Computed values

Within DFT-r2SCAN, Sc2Nb2AlC2Cl (P63/mmc) is found to have a mass density of 5.04 g/cm^3, an energy relative to competing phases of 45 meV atom⁻¹, a cohesive energy (E_coh) of 6.11 eV per atom and a density of states at the Fermi energy of 0.20 per eV per atom.